First-principles data

Sc-doped polar orthorhombic Hf$_{0.5}$Zr$_{0.5}$O$_2$ (Pca2₁) with Sc on 12.5% of cation sites and charge-compensating vacancies on 3.12% of O sites (stress-free, one quasi-random Hf14Zr14Sc4O62 cell, single domain, axis 1 the long one and 3 along the polarization as counted from fluorite) was studied in DFT-LDA (remark: not checked against measurements; the polar phase is strongly distorted; functionals disagree widely), where its piezoelectric constant e33 equals -0.12 C/m².
the transition state for protolytic elimination of HBr from TiBr$_4$ + CH$_3$CH(CH$_3$)OH to form Ti(CH$_3$CH(CH$_3$)O)Br$_3$ in the gas phase (singlet path) was studied in ωB97X-D3(BJ), where its magnitude of the imaginary frequency equals 840 cm-1 and its total Hirshfeld charge on the first reactant's atoms equals -0.12 e.
Within transition-state theory on r2SCAN+rVV10, isopropoxodimethylaluminium adsorbed on a full inhibitor layer of aniline (bound by aniline + OH* → C6H6N* + H2O; 4.5 per nm²), less one molecule per cell, on a-Al$_2$O$_3$ with an OH site density of 7.2 sites/nm² (1.11 nm² cell) (remark: not checked against measurements; one patch of a glass that a learned potential made; the slab has a lower form; with estimated vibrations) is found to have a log10 of the rate constant of molecular desorption in s⁻¹ (150 °C) of 11.5.
a shorted capacitor of wurtzite AlN (0001) between W(110) electrodes (6 cation planes thick, bcc W strained to fit the film, abrupt single-domain model) was studied in PBEsol on r2SCAN+rVV10 geometries (remark: not checked against measurements; the film is so thin that its interfaces distort its middle), where its out-of-plane electric field in the film (negative if it opposes the polarization) equals 6.7 MV/cm.
Within rev-vdW-DF2 with HSE06 band edges, a C atom occupying a Nb lattice site (CNb) in zeta-diniobium pentoxide (with the pure elements as reservoirs) (remark: not checked against measurements) is found to have a formation energy with Fermi level in mid gap of 7.36 eV and a most stable charge with Fermi level in mid gap of -1 e.
A Si atom (bonded to H and 3 Cl, and to N of the surface) of intact adsorbed SiHCl3 on bare (100) face of TiN (coverage 0.86 per nm²) was studied in PBEsol ΔSCF on r2SCAN+rVV10 geometries (remark: not checked against measurements; at best metastable, as a reacted form is lower), where its core-level Si 2p3/2 binding-energy shift (relative to Si bonded to H and 3 Cl in gaseous SiHCl3, after adding the adsorbate-free surface's work function) equals -4.68 eV.
Within ωB97M-V//ωB97X-D3(BJ), the gas-phase dissociative ionization e⁻ + Te(tBu)F → Te(tBu) + F⁺ + 2 e⁻ (remark: not checked against measurements) is found to have a thermochemical threshold energy at 0 K of 21.04 eV.
Within HSE06 hybrid DFT, a W atom occupying a Sb lattice site (WSb) in alpha-diantimony tritelluride (with the pure elements as reservoirs) (remark: an unsure finite-size correction; a hybrid suits this metal reservoir poorly; not checked against measurements) is found to have a formation energy with Fermi level in mid gap of 1.20 eV, a most stable charge with Fermi level in mid gap of 0.00 e and a formation energy with Fermi level at valence band top (charge 0) of 1.20 eV.
Within DFT (PBEsol), the band of the Si-H stretch of SiH2 bonded to two Si (2 modes per cell) at the reacting site before the step Si2H5* → SiH* + SiH4(g) (at two bonded surface atoms (Si-Si2H5 and Si-H)) on otherwise H-passivated (110) surface of Si (1.3 nm² cell) is found to have a mean length of the stretching bonds of 1.502 Å.
The Si interstitial (Si$_{\mathrm{i}}$) in molybdenite (moly disulfide) [P6$_3$/mmc] was studied in DD-RSH-CAM, where its distance from the Si atom to its nearest neighbour, S (charge -2) equals 1.94 Å.
Within DFT (PBEsol), wurtzite AlN co-doped with Mg (4.17% of cation sites) and Ge (4.17% of cation sites) (stress-free, one quasi-random Al44Mg2Ge2N48 cell) is found to have a static permittivity perpendicular to c (at fixed strain) of 8.35 and a static permittivity along c (at fixed strain) of 9.88.
A Rh atom occupying a Ta lattice site (RhTa) in B-ditantalum pentoxide was studied in r2SCAN meta-GGA, where its Bader charge of the Rh atom (defect charge +4) equals 2.18 e, its Bader charge of the Rh atom (defect charge +3) equals 2.06 e, its Bader charge of the Rh atom (defect charge +2) equals 2.05 e, its Bader charge of the Rh atom (defect charge +1) equals 2.02 e, its Bader charge of the Rh atom (defect charge 0) equals 1.91 e and its Bader charge of the Rh atom (defect charge -1) equals 1.76 e.
Within r2SCAN meta-GGA, a Hf vacancy defect paired with an O vacancy defect (VHf–VO) in hafnium(IV) silicate (HfSiO$_4$) [I4$_1$/amd] (in its lowest form at each charge) (remark: not checked against measurements) is found to have a relaxation volume (charge 0) of 5.0 Å³, a slope of the formation energy with tensile biaxial strain in the (001) plane (charge 0) of -28 meV/%, a slope of the formation energy with tensile strain under uniaxial stress along [100] (charge 0, minimum over orientations) of -119 meV/% and a slope of the formation energy with tensile strain under uniaxial stress along [100] (charge 0, maximum over orientations) of 92 meV/%.
the Si-O hydrolysis step in acidic wet etching of SiO$_2$ (modeled by the Si(OH)$_2$F-OSiH$_3$ cluster) with aqueous H$_3$O⁺ (2 further explicit waters, etchant at 1 mol/L, an alternative to the lowest path found, associative path) was studied in r2SCAN-D4/SMD//B3LYP-D4 (remark: this method missed its lab check; the vibrations don't confirm a saddle; probably too high, as the hydronium must stay beside the bond), where its Gibbs energy barrier at 25 °C (largest rise from the reactants or any minimum reached first) equals 76.7 kJ/mol.
the reaction NH$_3$* + F* → NH$_2$* + HF* on Ru/Si-terminated CsCl-type RuSi(110) was studied in rev-vdW-DF2 (remark: not checked against measurements), where its reaction energy (each species adsorbed separately) equals 1.32 eV.
C on Si's site next to F on O's site in alpha-quartz SiO2 [P3221] (charge 0, spin 1/2, about C1 symmetry, nucleus: O with 1 C at 1.34 Å and 1 Si at 1.60 Å, 1.34 Å from the atom with the most spin) was studied in r2SCAN on HSE06 geometries, where its quadrupole coupling eQVzz/h of ¹⁷O equals -10.1 MHz and its net spin on the atom (in its Voronoi cell) equals 0.087 electrons.